PBEsol predicts that B1 Ca1 Pt3 [P4mm] has a lowest optical phonon at the zone centre (negative if imaginary) of 95.70 cm⁻¹.

MACE-MPA-0 (machine-learned potential) gives Zr6MoCu [Pmmm] a lowest optical phonon at the zone centre (negative if imaginary) of 67.35 cm⁻¹.

MACE-MPA-0 (machine-learned potential) gives Ir1 Ni1 Ru1 Si3 [Pm] a lowest optical phonon at the zone centre (negative if imaginary) of 66.15 cm⁻¹.

HSE06 predicts that Ge1 Pd1 Zr1 [P-6m2] has a lowest optical phonon at the zone centre (negative if imaginary) of 106.0 cm⁻¹.